First-principles data

1. orthorhombic-I titania: r²SCAN formation energy -3.2 eV per atom [expt.: formation enthalpy = -941.8 kJ/mol (brookite, 298 K)]
2. BaO4Sm2 (space group Pnma, orthorhombic): HSE volume 17 Å³ per atom